First-principles data

formula; case; functional; remark; result
hydroxylated α-cristobalite SiO2(101) with 4.9 single silanols per nm²; "reaction O-H* + O-SiCl3* → (O)2SiCl2* + HCl (later ligand exchange; following O-H* + SiCl4 → O-SiCl3* + HCl; the grafted Si is bonded to one O of the surface), in-plane supercell area 1.63 nm²"; r2SCAN+rVV10; -; "zero-point correction to the activation barrier -0.07 eV; zero-point correction to the reaction energy (to the separated products) -0.11 eV"
amorphous oxide with a metal composition of In:Ga:Zn = 1:3:2; "H atom (neighbours Ga at 1.60 Å (which has 3 O), Zn at 1.96 Å (4 O); nearest O at 2.74 and 2.81 Å) at an O vacancy holding one H (charge -1; as H on metal; the missing O was bonded to 2 Ga and 2 Zn; nearest metals Ga at 1.8 Å, Zn at 2.2 Å, Ga at 2.4 Å, Zn at 3.3 Å and Ga at 3.6 Å)"; LAK on r2SCAN geometries; "such values missed their lab check, which had only other elements; a learned potential made the glass; metals trap two of the electrons, and in HSE06 such forms are almost never as stable as charge +1"; "quadrupole coupling C_Q of ²H 0.085 MHz; field-gradient asymmetry η 0.07"
HfO2(-111) (monoclinic, hydroxylated, 2.3 terminal OH nm⁻² + 2.3 bridging OH nm⁻²); "surface Hf atom (bonded to 6 O, and to O of the adsorbate; 1.6 Å below the adsorbate-free surface's top heavy atom; one of 2 alike) beside the adsorbed product of the step O-Si(OEt)3* + H2O → O-Si(OH)(OEt)2* + EtOH (earlier: Si(OEt)4 binds at O-H and loses OEt as EtOH), coverage 0.76 × 10¹⁴ cm⁻²"; PBEsol ΔSCF on r2SCAN+rVV10 geometries; "its lab check passed, but had no case like this; its calibration, in a metal, may not carry over; the product may have lower forms; less sure for a transition metal in a compound"; core-level Hf 4f7/2 binding energy (from the vacuum level of the adsorbate-free surface, calibrated to one measured line) 21.15 eV
amorphous oxide with a metal composition of In:Ga:Zn = 2:1:3; "O atom (neighbours Zn at 1.87 Å (which has 3 O), In at 2.17 Å (6 O), In at 2.20 Å (5 O), In at 2.25 Å (5 O); 2.56 Å from the defect) at an O vacancy (charge +2; the missing O was bonded to 2 In, 1 Ga and 1 Zn; nearest metals In at 2.4 Å, In at 2.5 Å, Zn at 2.6 Å, Ga at 2.8 Å and Zn at 2.9 Å)"; r2SCAN with a full core hole; "such values missed their lab check; a learned potential made the glass"; "shift of the onset of the O K-edge absorption (relative to the same atom without the defect) 0.15 eV; shift of the centroid of the O K-edge absorption (relative to the same atom without the defect) -0.29 eV"
the reaction AlH(CH3)2* → AlH(CH3)* + CH3* on Al/Sc-terminated Al3Sc(111) precovered with 2.5 Me-amd per nm²; 2.03 nm² cell, Me-amd: N,N'-dimethylacetamidinate; rev-vdW-DF2; "the barrier may be too high, as the path starts above the reactants' lowest state; the surface itself rearranges; the layer rearranges into a higher form than its reference, and a lower one may exist"; "Al-C distance in the transition state (breaking bond) 2.52 Å; magnitude of the transition state's imaginary frequency (rigid slab) 138 cm-1; net Bader charge on the adsorbate in the transition state -1.06 e; zero-point correction to the forward barrier 0.02 eV"
hydroxylated β-Ga2O3(010), with 5.8 terminal OH and 5.8 bridging OH per nm²; "surface O atom (bonded to 2 Ga, and to Sn of the adsorbate; 1.7 Å below the adsorbate-free surface's top heavy atom; one of 2 alike) beside the adsorbed product of the step O-H* + O-Sn(NMe2)3* → (O)2Sn(NMe2)2* + HNMe2 (earlier: Sn(NMe2)4 binds at O-H and loses NMe2 as HNMe2), coverage 0.73 per nm²"; r2SCAN ΔSCF on r2SCAN+rVV10 geometries; "its lab check passed, but had no case like this; the product may have lower forms"; "core-level O 1s binding energy (from the vacuum level of the adsorbate-free surface, calibrated to one measured line) 535.38 eV; core-level O 1s binding-energy shift (relative to the substrate's own line) -0.36 eV; initial-state part of the O 1s shift (relative to the substrate's own line) -0.27 eV; final-state (screening) part of the O 1s shift (relative to the substrate's own line) -0.09 eV"
B4 zinc oxide; O vacancy complexed with N on the O site (VO–NO), charge +1, Cs symmetry, local vibrational mode: the 2nd highest of 3 found about its light atoms; r²SCAN; may lie within the host's longitudinal optical band; "share of the mode's kinetic energy (on the defect's N) 0.76; share of the mode's kinetic energy (on a Zn 1.93 Å from the defect's N, the higher in share of 2 such) 0.04; share of the mode's kinetic energy (on a Zn 1.93 Å from the defect's N, the lower in share of 2 such) 0.03; angle of the motion from the c axis (for the defect's N) 89 degrees"
gas-phase protolysis Ni(dmap)2 + N2H4 → Ni(NH2NH)(dmap) + Hdmap; Hdmap: 1-dimethylamino-2-propanol, dmap: 1-dimethylamino-2-propoxide; ωB97X-D3(BJ); -; "H-O distance (new bond in the second product) 0.97 Å; H-O Mayer bond order (new bond in the second product) 0.96"
isolated nickel adatom on the (100) surface of copper subjected to 3% tensile biaxial strain; -; transition-state theory on RPBE with r2SCAN+rVV10's prefactor; "not checked against measurements; the prefactor is assumed, and may be tenfold off"; "rate per path of exchange with a surface atom (25 °C) 1.4e+06 s⁻¹; rate per path of exchange with a surface atom (100 °C) 2.8e+07 s⁻¹; rate per path of exchange with a surface atom (250 °C) 8.6e+08 s⁻¹; rate per path of exchange with a surface atom (400 °C) 5.8e+09 s⁻¹"
amorphous InGaZnO4 of low density (5.24 g/cm³); "O atom (neighbours Ga at 1.80 Å (which has 4 O), Zn at 1.96 Å (2 O), In at 2.07 Å (6 O); 2.76 Å from the defect) at an O vacancy with one H 2.4 Å away (charge -1; as H on metal; the missing O was bonded to 1 Ga and 2 Zn; the metals nearest to the vacant site are Zn at 1.5 Å, Ga at 1.6 Å, Zn at 1.6 Å, Zn at 3.5 Å and Ga at 3.6 Å)"; LAK ΔSCF on r2SCAN geometries; "not checked against measurements; a learned potential made the glass; metals trap two of the electrons, and in HSE06 such forms are almost never as stable as charge +1; without the cell's charged background, about 0.2 eV higher per unit of positive charge"; core-level O 1s binding-energy shift (relative to its element's mean in the defect-free film) -0.46 eV
SiHF2/HfSi(210) adsorption system (Si-terminated surface, crystal axes chosen so that b < c < a); -; RPBE//rev-vdW-DF2; the same calculation in rev-vdW-DF2 missed its lab check; formation energy (against HF(g), SiH4(g) and H2(g)) -2.46 eV
reaction H2* → 2 H* on Al-terminated Al3Ti(110) precovered with 21.4 H per nm²; slab cell with a surface area of 1.4 nm²; RPBE//rev-vdW-DF2; "the surface itself rearranges; the barrier may be too high, as the path starts above the reactants' lowest state; the layer rearranges into a higher form than its reference, and a lower one may exist; DFT didn't follow the whole path"; reverse activation barrier from the separately adsorbed products 1.23 eV
gallium zinc oxide (amorphous, 1 Ga per 5 Zn); "O atom (neighbours Ga at 1.82 Å (which has 4 O), Zn at 1.93 Å (4 O), Zn at 1.96 Å (3 O); 2.5 Å from the defect) at an O vacancy (charge 0; the missing O was bonded to 1 Ga and 3 Zn; nearest metals Zn at 1.5 Å, Zn at 1.6 Å, Zn at 1.6 Å, Ga at 2.6 Å and Zn at 3.2 Å)"; HSE06 on r2SCAN geometries; "such values missed their lab check; a learned potential made the glass"; "quadrupole coupling C_Q of ¹⁷O -4.58 MHz; field-gradient asymmetry η 0.72"
Ge(110):H (1 H per top Ge); "etch step (*Ge)(*GeH)GeCl2 + HCl(g) → (*Ge)GeCl3 + *GeH2 (HCl breaking the Ge-Ge chain bond; once the site has reacted with 1 HCl), A_cell = 1.36 nm²"; r2SCAN+rVV10; its k-points omit Γ, so the gap may be too wide; "highest occupied level of the slab (before the step, relative to vacuum) -5.36 eV; lowest unoccupied level of the slab (before the step, relative to vacuum) -3.64 eV"
O vacancy in the near-interface region of SiO2 on strained Si0.75Ge0.25(001) (matched to Si); in a-SiO2, 0.4 Å from interface 1, site bonded to 2 Si, EF at the Si0.75Ge0.25 VBM, referenced to molecular O2; r²SCAN; "one site in one model; not checked against measurements"; "formation energy (charge +2) 8.22 eV; formation energy (charge +1) 7.93 eV; formation energy (charge 0) 5.04 eV"
c-boron nitride; Ti on the B site (TiB), charge -1, spin 1, about Td symmetry, nucleus: B with 4 N at 1.53 to 1.57 Å, 5.13 Å from the atom with the most spin, mean of 12 alike; r2SCAN on HSE06 geometries; in a test radical the isotropic part was over 25% off the all-electron value; "isotropic ¹¹B hyperfine coupling a 0.33 MHz; axial ¹¹B hyperfine coupling b (A∥ = a + 2b) 0.14 MHz"